Simulation summary

Hg (R-3m) by r²SCAN -> formation energy 0.00 eV per atom
ordered Hg₀.₂₅Zn₀.₇₅O (P2₁) by r2SCAN+rVV10 -> formation energy -1.30 eV per atom
IrO2 (Pa-3) by r²SCAN -> formation energy -0.87 eV per atom [measured: IrO2 (P42/mnm): formation enthalpy -240.2 kJ/mol, or -0.8298 eV/atom]
NaBiW₂O₈ (sodium bismuth tungstate) (I4̄) by r²SCAN -> formation energy -2.16 eV per atom
SiC (P42/mnm) by HSE06 -> formation energy -0.19 eV per atom [measured: SiC (β, cubic, F-43m): formation enthalpy -65.3 kJ/mol (298 K)]
PdSe (P63/mmc) by r²SCAN -> formation energy -0.30 eV per atom
ordered NbSe₁.₅S₁.₅ (P1̄) by r²SCAN -> formation energy -0.80 eV per atom
BaScO2F (P4/mmm) by r²SCAN -> formation energy -3.71 eV per atom
ordered In₀.₅Ga₀.₅Te (Pnnm) by HSE06 -> formation energy -0.45 eV per atom
Na₂AgSb (Cmcm) by r2SCAN+rVV10 -> formation energy -0.43 eV per atom
Sc₆TaTe₇I₇ (P3) by r2SCAN+D4 -> formation energy -1.26 eV per atom
Ba₄Al₆O₁₃ (R32) by r²SCAN -> formation energy -3.27 eV per atom
Y₂Co₃Ni (R3̄m) by r²SCAN -> formation energy -0.18 eV per atom
La32Sb31 (Pm-3m), no spin by r²SCAN -> formation energy -1.50 eV per atom
FeCoPt₂ (I4/mmm) by r²SCAN -> formation energy -0.29 eV per atom
RbKCu₂Te₂ (P2/m) by r²SCAN -> formation energy -0.70 eV per atom